DFT results

[r2SCAN] LaYPd6 [P4/mmm, no. 123]: crystallographic density D_x = 10.08 g cm⁻³, energy above the lowest-energy combination of other phases = 0 meV per atom, cohesive energy E_c = 4.93 eV atom⁻¹, D(E_F) = 0.26 per eV per atom